Q: What does r²SCAN + SOC give for TiMn2B4 [Immm]?
A: The μ_orb of Ti (spins ∥ a) is -0.010 Bohr magnetons, the μ_orb of Mn (spins ∥ a) is 0.016 Bohr magnetons and the m_orb(Mn) for M ∥ b is 0.018 Bohr magnetons.

Task: estimate the r²SCAN + SOC result for Ta2Mn3Ir [R-3m].
Answer: m_orb(Mn) for M ∥ [0.50 1 −0.10] 0.026 Bohr magnetons

Q: What does r²SCAN + SOC give for Ti2FeRh2CuAl2 [P-4m2]?
A: The orbital moment of Fe for c-axis magnetisation is 0.025 Bohr magnetons and the μ_orb of Fe (spins ∥ a) is 0.028 Bohr magnetons.

Q: What does r²SCAN + SOC give for MnPd3Cu4 [I4/mmm]?
A: The orbital moment of Mn for c-axis magnetisation is 0.010 Bohr magnetons and the μ_orb of Mn (spins ∥ a) is 0.011 Bohr magnetons.

Task: estimate the r²SCAN + SOC result for Y2Fe2Si2B [C2/m].
Answer: m_orb(Fe) for M ∥ [0.89 0 1] 0.041 Bohr magnetons and m_orb(Fe) for M ∥ [−0.12 0 1] 0.028 Bohr magnetons

Q: What does r²SCAN + SOC give for Mn2N [P4_2/mnm]?
A: The orbital moment of Mn for c-axis magnetisation is 0.006 Bohr magnetons and the m_orb(Mn) for M ∥ b is 0.003 Bohr magnetons.

Task: estimate the r²SCAN + SOC result for MnCo2Ni5 [Fmm2].
Answer: m_orb(Mn) for M ∥ b 0.013 Bohr magnetons and orbital moment of Mn for c-axis magnetisation 0.016 Bohr magnetons

Q: What does r²SCAN + SOC give for Co2Ni9Pd [P4/mmm]?
A: The orbital moment of Pd for c-axis magnetisation is 0.025 Bohr magnetons and the μ_orb of Pd (spins ∥ a) is 0.023 Bohr magnetons.

Q: What does r²SCAN + SOC give for Mn3Fe [Cmcm]?
A: The μ_orb of Fe (spins ∥ a) is 0.046 Bohr magnetons and the orbital moment of Fe for c-axis magnetisation is 0.043 Bohr magnetons.

Task: estimate the r²SCAN + SOC result for Mn3Pd3Au2 [Pmmm].
Answer: orbital moment of Au for c-axis magnetisation 0.012 Bohr magnetons

Q: What does r²SCAN + SOC give for Sc2Mn3Ni [C2/m]?
A: The m_orb(Ni) for M ∥ [1 0 −0.10] is 0.010 Bohr magnetons.

Task: estimate the r²SCAN + SOC result for Mn2ZnC [P6_3/mmc].
Answer: orbital moment of Mn for c-axis magnetisation 0.013 Bohr magnetons and μ_orb of Mn (spins ∥ a) 0.012 Bohr magnetons

Task: estimate the r²SCAN + SOC result for V2CoRh [P4/mmm].
Answer: μ_orb of Rh (spins ∥ a) 0.013 Bohr magnetons

Q: What does r²SCAN + SOC give for TiMnPt2Ga2 [P-3m1]?
A: The orbital moment of Ti for c-axis magnetisation is -0.023 Bohr magnetons, the orbital moment of Mn for c-axis magnetisation is 0.027 Bohr magnetons, the orbital moment of Pt for c-axis magnetisation is 0.017 Bohr magnetons, the orbital moment of Ga for c-axis magnetisation is -0.004 Bohr magnetons and the μ_orb of Mn (spins ∥ a) is 0.012 Bohr magnetons.

Q: What does r²SCAN + SOC give for MnCu3 [Pm-3m]?
A: The orbital moment of Mn for c-axis magnetisation is 0.010 Bohr magnetons and the μ_orb of Mn (spins ∥ a) is 0.011 Bohr magnetons.

Q: What does r²SCAN + SOC give for Fr2NaMoBr6 [Fm-3m]?
A: The orbital moment of Mo for c-axis magnetisation is -0.018 Bohr magnetons and the μ_orb of Mo (spins ∥ a) is -0.018 Bohr magnetons.

Q: What does r²SCAN + SOC give for Fe3Pt4Ga [Pmmm]?
A: The m_orb(Ga) for M ∥ b is -0.003 Bohr magnetons and the μ_orb of Ga (spins ∥ a) is -0.001 Bohr magnetons.

Q: What does r²SCAN + SOC give for CrNiIr2 [Pmmm]?
A: The orbital moment of Ni for c-axis magnetisation is 0.023 Bohr magnetons, the orbital moment of Ir for c-axis magnetisation is 0.038 Bohr magnetons and the m_orb(Ir) for M ∥ b is 0.033 Bohr magnetons.

Q: What does r²SCAN + SOC give for VCo5Pt6 [Immm]?
A: The μ_orb of V (spins ∥ a) is 0.007 Bohr magnetons.

Q: What does r²SCAN + SOC give for CrPdAu6 [P4/mmm]?
A: The orbital moment of Cr for c-axis magnetisation is -0.018 Bohr magnetons and the μ_orb of Cr (spins ∥ a) is -0.016 Bohr magnetons.

Task: estimate the r²SCAN + SOC result for CuTiTe2 [P2_1/m].
Answer: μ_orb of Ti (spins ∥ [4 0 −1]) -0.023 Bohr magnetons

Q: What does r²SCAN + SOC give for Ti2CoNiRh2Al2 [P-4m2]?
A: The orbital moment of Co for c-axis magnetisation is 0.039 Bohr magnetons and the μ_orb of Co (spins ∥ a) is 0.040 Bohr magnetons.

Q: What does r²SCAN + SOC give for TaMo2Fe9 [R-3m]?
A: The orbital moment of Ta for c-axis magnetisation is -0.028 Bohr magnetons, the μ_orb of Ta (spins ∥ a) is 0.005 Bohr magnetons and the μ_orb of Mo (spins ∥ a) is 0.006 Bohr magnetons.

Task: estimate the r²SCAN + SOC result for Ba2FeSbO6 [Fm-3m].
Answer: orbital moment of Fe for c-axis magnetisation 0.018 Bohr magnetons and μ_orb of Fe (spins ∥ a) 0.018 Bohr magnetons

Task: estimate the r²SCAN + SOC result for Mn3Fe2Ge3 [P63/mcm].
Answer: orbital moment of Mn for c-axis magnetisation 0.021 Bohr magnetons, orbital moment of Fe for c-axis magnetisation 0.065 Bohr magnetons, μ_orb of Mn (spins ∥ a) 0.018 Bohr magnetons and μ_orb of Fe (spins ∥ a) 0.056 Bohr magnetons

Q: What does r²SCAN + SOC give for SrFeF5 [Cm]?
A: The m_orb(Fe) for M ∥ [−0.57 0.19 1] is 0.011 Bohr magnetons and the m_orb(Fe) for M ∥ [0.56 −0.22 1] is 0.011 Bohr magnetons.

Task: estimate the r²SCAN + SOC result for SrFeRuAs2 [I-4m2].
Answer: μ_orb of Fe (spins ∥ [1 −1 0]) 0.071 Bohr magnetons and μ_orb of Fe (spins ∥ [110]) 0.072 Bohr magnetons

Q: What does r²SCAN + SOC give for ZrMnPt2 [I4/mmm]?
A: The orbital moment of Zr for c-axis magnetisation is -0.027 Bohr magnetons, the orbital moment of Mn for c-axis magnetisation is 0.017 Bohr magnetons, the μ_orb of Zr (spins ∥ a) is 0.002 Bohr magnetons and the μ_orb of Mn (spins ∥ a) is 0.008 Bohr magnetons.

Task: estimate the r²SCAN + SOC result for BaCoNiP2 [I-4m2].
Answer: μ_orb of Co (spins ∥ [1 −1 0]) 0.047 Bohr magnetons and μ_orb of Co (spins ∥ [110]) 0.047 Bohr magnetons

Task: estimate the r²SCAN + SOC result for FeNiAl2 [Fm-3m].
Answer: orbital moment of Fe for c-axis magnetisation 0.031 Bohr magnetons and μ_orb of Fe (spins ∥ a) 0.029 Bohr magnetons

Task: estimate the r²SCAN + SOC result for FeRh5Zn4 [P4/mmm].
Answer: orbital moment of Fe for c-axis magnetisation 0.059 Bohr magnetons and μ_orb of Fe (spins ∥ a) 0.056 Bohr magnetons

Q: What does r²SCAN + SOC give for AgMnOSe [P4/nmm]?
A: The orbital moment of Mn for c-axis magnetisation is -0.012 Bohr magnetons, the orbital moment of Se for c-axis magnetisation is 0.017 Bohr magnetons, the μ_orb of Mn (spins ∥ a) is 0.005 Bohr magnetons and the μ_orb of Se (spins ∥ a) is 0.010 Bohr magnetons.